First-principles data

tetragonal LiRbTeO4 (I-4) was studied in PET-OMat-S+D3(BJ) (machine-learned potential), where its incompressibility equals 25 GPa. Within SevenNet-0 (machine-learned potential), LiSr2CuO4 (P4/mmm) is found to have an incompressibility of 87 GPa. Within HSE12s, tetragonal Ir3Sc2Ca (P4/mmm) is found to have an incompressibility of 140 GPa. Within PET-OMat-S (machine-learned potential), rhombohedral In4ZnAs4S (R3m) is found to have an incompressibility of 49 GPa. Within PET-OMat-S+D3(BJ) (machine-learned potential), tetragonal AlGaBaTe4 (P4/nbm) is found to have an incompressibility of 24 GPa. Within PET-OMAD-S (machine-learned potential), Ca2HgNBi (P4/mmm) is found to have an incompressibility of 61 GPa. tetragonal In2Zn (I4/mcm) was studied in GGA-PBEsol, where its incompressibility equals 53 GPa. VFe3Se4 (P-43m) was studied in r2SCAN meta-GGA (remark: doubtful), where its incompressibility equals 33 GPa.